HSE06 run on zinc-blende SiC, native Si interstitial, 3C polytype, charge +2, spin 1, about C3v symmetry, nucleus: C with 4 Si at 1.82 to 1.90 Å, 3.66 Å from the atom with the most spin, mean of 9 alike (remark: the ground state is unsure; the cell is far too small for this state) finished: ¹³C hyperfine A-tensor eigenvalue closest to zero = 12.5 MHz, ¹³C hyperfine principal value A2 (intermediate in magnitude) = 12.6 MHz, A(¹³C) principal value (largest in magnitude) = 12.7 MHz, part of the ¹³C hyperfine constant a_iso due to core-electron spin polarization = 0.61 MHz
RPBE on r2SCAN geometries run on orthorhombic Ni₂Si (Pnma), Co in solid solution, chemical potentials bounded by the elemental phases or spontaneous vacancy formation, competing compounds not considered (remark: the same calculation in r2SCAN missed its lab check) finished: equilibrium activation energy for diffusion by the Ni vacancy mechanism, relative to its most stable site (Ni-rich limit) = 2.30 eV, Q (V_Ni mechanism, equilibrium, Si-rich, from the most stable site) = 1.52 eV
transition-state theory on HSE06-D3(BJ)//r2SCAN+rVV10 run on α-SiO₂ (cristobalite) (101) functionalized with 4.9 NH₂ groups per nm², etch step (*O)2SiF2 + HCl(g) → (*O)SiClF2 + *OH (HCl breaking the Si-O back bond; once the site has reacted with 1 HF), 1.63 nm² surface cell (remark: r2SCAN+rVV10 missed its lab check on barriers; a proton is already shared or passed in the adsorbed state; the surface is metastable, as it has a lower form) finished: log₁₀ of the surface reaction rate constant k (s⁻¹) from the adsorbed state at 25 °C = -15.8, log₁₀ of the surface reaction rate constant k (s⁻¹) from the adsorbed state at 250 °C = -3.7, log₁₀ of the surface reaction rate constant k (s⁻¹) from the adsorbed state at 600 °C = 2.7
rev-vdW-DF2 run on atomic Cl on Si-terminated tetragonal WSi₂(112) with 8.0 Cl per nm² preadsorbed, surface cell area 1.24 nm² (remark: the surface itself rearranges; the layer rearranges into a lower form than its reference; the layer has a lower arrangement that the search missed; may include a further rebuilding of the surface) finished: net adsorbate charge (Bader partitioning of the electron density) = -0.70 e, work function change upon adsorption, ΔΦ = 0.10 eV, maximum harmonic vibrational wavenumber of the adsorbate = 336 cm⁻¹
PBEsol on HSE06 geometries run on Ge, substitutional Ru, at the measured lattice, charge -1, spin 1/2, about C3v symmetry, nucleus: Ge with 1 Ru at 2.37 Å and 3 Ge at 2.45 Å, 2.37 Å from the atom with the most spin (remark: sensitive to the k-mesh; rough, as it's sensitive to the k-mesh; the isotropic part lacks core polarization) finished: isotropic ⁷³Ge hyperfine constant = -19.0 MHz, anisotropic ⁷³Ge hyperfine coupling constant b (A∥ = a + 2b) = -2.20 MHz
rev-vdW-DF2 run on the reaction SiH2I2* → SiH2I* + I* on Si-terminated C54-TiSi2(111) precovered with 3.7 N(CH3)2 per nm², 1.36 nm² cell (remark: this method missed its lab check on clean surfaces' barriers; the layer rearranges into a higher form than its reference, and a lower one may exist) finished: reverse reaction barrier with respect to separately adsorbed products = 1.10 eV
r2SCAN run on amorphous ternary oxide containing indium and zinc in a mole ratio of 1 to 5, O atom (bonded to 4 Zn; 3.87 Å from the defect) at interstitial H (charge -1; as a hydroxyl; nearest metals Zn at 2.2 Å, Zn at 2.3 Å, Zn at 2.4 Å, Zn at 2.4 Å and Zn at 2.5 Å) (remark: not checked against measurements; a learned potential made the glass; metals trap two of the electrons, and in HSE06 such forms are almost never as stable as charge +1; includes a lasting rearrangement of the glass; without the cell's charged background, about 0.2 eV higher per unit of positive charge; with the core hole its sign may differ) finished: initial-state contribution to the O 1s binding energy shift from the average over O atoms in the defect-free film = -0.23 eV, ΔEB(O 1s, initial state) with respect to the same site in the defect-free cell = -0.07 eV
r2SCAN run on polar orthorhombic (Pca21) Hf0.5Zr0.5O2 with Sc on 12.5% of the cation sites and compensating vacancies on 3.12% of the O sites, (111) film at -2% biaxial strain, one quasi-random Hf14Zr14Sc4O62 cell, lowest unconstrained path found for polarization reversal in 32 formula units (remark: not checked against measurements; the polar phase is strongly distorted) finished: transition-state energy for polarization switching, relative to the initial polar state = 13.7 meV per formula unit
r2SCAN run on bare Si(100)-p(2×2) surface with asymmetric dimers, one impact of a neutral 25 eV Ne atom, θi = 0° from the normal, aim point 0.1 Å off the topmost Si, impact parameter b = 0.10 Å (top Si) and 1.82 Å (Si, 1.4 Å deep), T_slab = 0 K (remark: not checked against measurements; the slab is thin for this impact; not converged with the k-mesh; one trajectory, not a mean) finished: residual energy change ΔE (relaxed slab and departed species at rest minus unperturbed slab and free projectile) = 5.75 eV
HSE06 run on cubic CaF₂ (Fm3̄m), Na-F pair (Na_Ca–Fᵢ), lowest-energy configuration for each charge state (remark: the supercell may bias an open shell's anisotropy; not checked against measurements) finished: minimum dE_f/dε over defect orientations for biaxial tensile strain in the (001) plane, q = +1, EF at the VBM = -158 meV/%, biaxial strain coefficient of the defect formation energy ((001) plane, tensile positive), highest value over all orientations, charge state +1, Fermi energy at the valence-band edge = -103 meV/%, strain derivative of the defect formation energy for uniaxial stress along [110] (tensile strain positive), charge state +1, EF at the VBM, minimum over defect orientations = -44 meV/%, strain coefficient of the formation energy (tension positive) for uniaxial loading along [110] with free lateral relaxation, most positive over orientations, charge +1, Fermi level at EV = -19 meV/%
PBEsol run on bare (101̄0) facet of GaN, band of the symmetric Si-C stretch of CH3 bonded to Si (one mode per cell) at the reacting site after the step SiMe3(NMe2) → SiMe3* + NMe2*, cell area 1.0 nm² (remark: the product may have lower forms) finished: ν̃_harm = 604 cm⁻¹
ωB97M-V on a saddle from the learned potential OrbMol-v2 run on gas-phase oxidative addition of GeH₄ to W(CO)₅ to form WH(GeH₃)(CO)₅ (remark: not checked against measurements; DFT didn't confirm this saddle) finished: electronic energy of the transition state for step 2 of 2 on the singlet pathway relative to the separated reactants = 169.0 kJ/mol
HSE06 run on monoclinic HfO₂, Ca-W pair (Ca_Hf–W_Hf), charge +1, spin 1/2, about C1 symmetry, nucleus: W with 7 O at 1.81 to 2.30 Å, part of the defect, 3.76 Å from the atom with the most spin (remark: transition-metal guests' couplings missed their lab check; this charge is never the stable one; the isotropic part lacks core polarization; in a test radical the isotropic part was over 25% off the all-electron value) finished: ¹⁸³W anisotropic HFCC (A∥ − A_iso)/2 = -0.06 MHz
r2SCAN+rVV10 run on orthorhombic antipolar Hf₀.₅Zr₀.₅O₂ (space group No. 61, Pbca) containing cerium on 12.5% of its cation sites, εxx = εyy = +2% referred to the polar phase's (111) plane, this phase's own lowest-energy orientation, one SQS realization, Hf₁₄Zr₁₄Ce₄O₆₄ finished: cell volume normalised by the number of cation sites = 35.15 Å^3, half the trace of the in-plane stress tensor (tensile positive) = 7.9 GPa
rev-vdW-DF2 run on CH₃CH₂I(a) → CH₂CH₂I(a) + H(a) on Ir(111) precovered with 1.9 hexafluoroacetylacetonato ligands/nm², 1.61 nm² cell, hfac: hexafluoroacetylacetonate finished: C–H distance in the transition state, breaking bond = 1.49 Å, transition-state imaginary-mode wavenumber with immobile slab atoms, sign dropped = 863 cm⁻¹, transition-state net Bader charge of the adsorbate = 0.46 e, ΔE_ZPE‡ for the forward reaction = -0.12 eV
HSE06 run on cubic InAl₃As₄ (P4̄3m), substitutional C impurity at the In site, atomically ordered alloy (remark: this method missed its lab check on levels) finished: ZPL for capture of a valence-band hole (initial charge state 0) = 1.43 eV, dFC (hole capture, initial charge state 0) = 0.21 eV, mean phonon energy ħω for hole capture at q = 0 = 32 meV, lower limit of the Huang-Rhys parameter for hole capture at q = 0 = 6.6, classical NMP hole-capture barrier (initial charge state 0) = 1.77 eV, PL peak position for radiative hole capture by the 0 charge state = 1.22 eV